Simulation summary

[GGA-PBE] SnBiSbS4, Br substituting for S (next to 3 Sb and 3 Sn) in a sheet, 1 in 16: unit cell dimension a = 4.076 Å, height difference Δz between the highest and lowest atoms = 10.15 Å, average of the 6 shortest interatomic distances from the doping site = 3.112 Å, areal strain based on area per atom = 2.847 %
[GGA-PBE] Si2CGe (space group R3m, No. 160), Al substitutional on Si (Al_Si) (3-fold site), under +0.5% of biaxial strain in the (0001) plane (on the ordered crystal's own axes), 3.85% Al: unit cell dimension a = 3.476 Å, c-axis lattice parameter = 17.95 Å, average of the 3 shortest interatomic distances from the doping site = 2.188 Å, ΔV/V (per-atom volumes) = 0.264 %
[r²SCAN] TaSiC2 (space group R3m): unit cell dimension a = 3.203 Å, c-axis lattice parameter = 16.60 Å, crystallographic density D_x = 7.876 g/cm^3, mean NN distance = 1.961 Å, shortest interatomic distance = 1.923 Å
[GGA-PBE] LiGaS2 (lithium gallium sulfide) (space group R3m, No. 160), Br substitutional on S (Br_S) (next to 3 Ga and 1 Li), 7.14% Br: unit cell dimension a = 3.929 Å, c-axis lattice parameter = 19.35 Å, average of the 4 shortest interatomic distances from the doping site = 2.778 Å, ΔV/V (per-atom volumes) = 5.037 %
[GGA-PBEsol] W6RhPt (space group P4/mmm): unit cell dimension a = 3.942 Å, c-axis lattice parameter = 7.880 Å
[GGA-PBEsol] Hf5CN4 (space group R-3m, No. 166), O substitutional on N (O_N) (site 1 of 2), 25% O: unit cell dimension a = 3.203 Å, c-axis lattice parameter = 38.92 Å, average of the 6 shortest interatomic distances from the doping site = 2.312 Å, ΔV/V (per-atom volumes) = 0.169 %
[GGA-PBEsol] InAl2Sb2As (space group P3m1, No. 156), S substitutional on Sb (S_Sb) (next to 4 Al), 1 in 8: unit cell dimension a = 4.332 Å, c-axis lattice parameter = 10.44 Å, average of the 4 shortest interatomic distances from the doping site = 2.502 Å, ΔV/V (per-atom volumes) = -2.057 %
[r²SCAN] Ta2Si (ditantalum silicide) (space group I4/mcm, No. 140), Sn substitutional on Si (Sn_Si), 12.5% Sn: unit cell dimension a = 6.212 Å, c-axis lattice parameter = 5.109 Å, average of the 10 shortest interatomic distances from the doping site = 2.723 Å, ΔV/V (per-atom volumes) = 2.615 %
[GGA-PBEsol] NbH, (001) film, about 8 Å thick: unit cell dimension a = 3.159 Å, height difference Δz between the highest and lowest atoms = 6.104 Å
[GGA-PBEsol] AgGaTe2 (space group I-42d), Cd substituting for Ga, 1 in 8: unit cell dimension a = 6.286 Å, c-axis lattice parameter = 12.16 Å, average of the 4 shortest interatomic distances from the doping site = 2.768 Å, ΔV/V (per-atom volumes) = 0.676 %
[GGA-PBEsol] Nb2C (niobium subcarbide) (space group P-3m1, No. 164), under -1% of biaxial strain in the (0001) plane: unit cell dimension a = 3.079 Å, c-axis lattice parameter = 4.975 Å [measured: unstrained Nb2C (Mo2C type, P-3m1): a = 3.122, c = 4.964 Å]
[GGA-PBEsol] HfPdSi, slab cut parallel to the (001) plane, about 11 Å thick: unit cell dimension a = 3.864 Å, length of lattice vector b = 6.540 Å, mean NN distance = 2.548 Å, height difference Δz between the highest and lowest atoms = 9.841 Å
[LDA] Al6PAs5 (space group Cm, No. 8), Sn substitutional on As (Sn_As) (site 3 of 5), 1 in 10: unit cell dimension a = 20.92 Å, length of lattice vector b = 3.971 Å, c-axis lattice parameter = 6.906 Å, average of the 4 shortest interatomic distances from the doping site = 2.583 Å, ΔV/V (per-atom volumes) = 2.208 %
[GGA-PBEsol] YSc3In2N6 (space group C2/m, No. 12): unit cell dimension a = 10.31 Å, length of lattice vector b = 4.614 Å, c-axis lattice parameter = 6.498 Å, crystallographic density D_x = 6.108 g/cm^3, mean NN distance = 2.260 Å, conventional unit-cell parameter β = 109.1 °
[GGA-PBEsol] AuIn2 (space group Fm-3m): unit cell dimension a = 6.523 Å [measured: a = 6.51 Å (CaF2 type)]
[GGA-PBE] PbSiGe2 (space group R3m, No. 160): unit cell dimension a = 4.231 Å, c-axis lattice parameter = 21.12 Å